Sc/P-codoped HfO2 in the antipolar Pbca phase, 3.12 cation% Sc and 3.12 cation% P, unstressed, disorder represented by a single Hf30ScPO64 quasirandom cell
functional: r2SCAN+rVV10
effective CN of Sc: 6.8
average length of bonds to Sc: 2.160 angstrom
effective CN of Hf: 6.7
average length of bonds to Hf: 2.128 angstrom
effective CN of P: 4.0
average length of bonds to P: 1.562 angstrom

polar orthorhombic (Pca21) HfO2 with Sc on 6.25% of the cation sites and compensating vacancies on 1.56% of the O sites, clamped to the polar phase's (001) plane at +2% biaxial strain, in its own lowest orientation, one quasi-random Hf30Sc2O63 cell
functional: r2SCAN+rVV10
effective CN of Sc: 6.1
average length of bonds to Sc: 2.145 angstrom
effective CN of Hf: 6.6
average length of bonds to Hf: 2.136 angstrom
effective CN of O: 3.4
average length of bonds to O: 2.136 angstrom